Calculated properties

Calculations on CsCl-type CuBe (wavelength: 633, thickness: 10) with r2SCAN+rVV10 yield a CIELAB yellow-blue coordinate b* of 9, a CIELAB chroma C*ab of 9, a flat-surface absorptance averaged over the solar spectrum of 9 %, a visible light transmittance of a 10 nm thick film of 57 % and a hyperbolic window width ΔE of 0.00 eV.
Calculations on Pa3ZrS4 in Pm-3m (wavelength: 633, thickness: 10) with r²SCAN yield a CIELAB yellow-blue coordinate b* of -1, a CIELAB chroma C*ab of 13, a flat-surface absorptance averaged over the solar spectrum of 43 %, a visible light transmittance of a 10 nm thick film of 41 % and a hyperbolic window width ΔE of 0.00 eV.
With GGA-PBEsol, we obtain for Er3Ni2Al2Si2 in #38 (wavelength: 633, thickness: 10) a CIELAB yellow-blue coordinate b* of 4, a CIELAB chroma C*ab of 5, a flat-surface absorptance averaged over the solar spectrum of 47 %, a visible light transmission (VLT) at 10 nm film thickness of 21 %, a hyperbolic window width ΔE of 0.00 eV and a 633 nm reflectivity contrast between light polarizations of 9 points.